Crystal, Symmetry, Functional, Surface energy [J/m2]
(001)-oriented Ru4SrCsAs4 surface, #129, r²SCAN, 0.33